First-principles data

At the r²SCAN level, a (10-10)-oriented trigonal WMo$_2$ surface (space group No. 164) (11.5 Å thin film) shows an E$_{vac}$ − E$_F$ of 4.0 eV.
According to EAM (force field), rhombohedral NiCu$_2$Al (space group No. 166) (remark: without LO-TO splitting) has a top zone-centre optical mode of 283 1/cm.
At the PBEsol level, trigonal PdNi$_2$ (space group No. 164) shows a net spin moment of 0.6 μ_B/atom.
According to PBEsol, a (001)-oriented fcc Co surface (8.7 Å thin film) has an E$_{vac}$ − E$_F$ of 4.8 eV. Experiment gives Co (fcc, Fm-3m) a work function of 5 eV.
According to MACE-MPA-0 (machine-learned potential), a (010)-oriented marcasite-type NiAs$_2$ surface (11.5 Å thin film) has a surface energy per unit area of 0.7 J/m2.
At the MS2 level, Ba substituting for La (site 2 of 2) in LiLa4AuO8 (space group Cmmm) (1 in 8) shows a highest spin magnetic moment among all atomic sites of 0.068 μB.
According to HSEsol, a 2D sheet of rhombohedral CrBr$_3$ (2 ML) has a highest spin magnetic moment among all atomic sites of 3.110 μB.
At the PET-OMat-S (machine-learned potential) level, rhombohedral ordered In$_{0.4}$Al$_{0.6}$As (space group No. 160) shows a compression modulus of 58 GPa.
At the LDA level, the (001) surface of TiGe2O6 (space group C2) (11.6 Å film) (remark: doubtful: the cells may differ in a second way, such as a distortion that only some of them made, so their differences needn't come from the stated change) shows an electron affinity of 5.3 eV.
At the PBE level, orthorhombic Al$_2$GaP$_3$ (space group No. 36) shows a mean interatomic distance between aluminum and its 4 nearest neighbouring atoms of 2.382 Å.
According to HSE06@PBE, a (110)-oriented chalcopyrite AgGaSe$_2$ surface (6.4 Å thin film) has an E$_{vac}$ − E$_{VBM}$ of 6.4 eV.
At the HSE06 level, Fe substituting for Ni in ilmenite NiTiO3 (space group R-3) (25% Fe) (remark: not the ground state; doubtful) shows a computed max. energy gap near E$_F$ of 1.981 eV.
According to PBE, a (11-20)-oriented WC-type MoP surface (9.6 Å thin film) (remark: doubtful: it includes the strain energy of another functional's geometry) has a surface energy per unit area of 2.4 J/m2.
According to PBE, a (001) thin film of Sc$_2$InN$_3$ (approx. thickness: 10 Å, orientation: {110} (parent cubic basis)) has an E$_{vac}$ − E$_{VBM}$ of 3.7 eV.
At the PBEsol level, a Cu-on-Ru substitution (Cu$_{Ru}$) in B20 RuSi (1/32 substitution) (remark: doubtful: it includes the strain energy of another functional's geometry) shows a substitution energy E$_{sub}$ of 1.1 eV.
According to PBE, a (010)-oriented orthorhombic TiTa$_3$NbC$_5$ surface (space group No. 44) (8.9 Å thin film) (remark: doubtful) has an average DOS within approximately ±0.2 eV of the Fermi level of 0.292 states/eV per atom.
According to WC, trigonal MoAlSi (space group No. 153) has an average DOS within approximately ±0.4 eV of the Fermi level of 0.448 states/eV per atom.
According to LDA, a neutral native Y interstitial (Y$_{i}$) in rhombohedral YAlO$_3$ (space group No. 155) (simulation box of 40 atoms) has a total spin magnetic moment of the cell of 1 μB and a highest spin magnetic moment among all atomic sites of 0.304 μB.
At the PBEsol level, orthorhombic Mn$_2$GaB (space group No. 31) shows an enthalpy of formation of -0.1 eV atom⁻¹.
At the PBE level, a (11-20)-oriented trigonal CuGaSSe surface (space group No. 156) (5.9 Å thin film) shows an electron affinity of 4.4 eV.
At the r²SCAN level, a neutral B antisite on the P site (B$_{P}$) in zinc-blende BP (54-atom supercell, B-rich conditions) (remark: doubtful) shows an E$_f$ of 2.5 eV.
At the HSE06@PBE level, a sheet of MoSSe (space group P-3m1) (4 layers) shows a computed smallest direct gap of 2.236 eV.
At the PBEsol level, a H-on-N substitution (H$_{N}$) in trigonal TaNbCN (space group No. 156) (25% H doping) shows an average DOS within approximately ±0.4 eV of the Fermi level of 0.444 states/eV per atom.
At the PBE level, AlInGaB3N3P3 (space group P3) shows an enthalpy of formation of -0.4 eV atom⁻¹.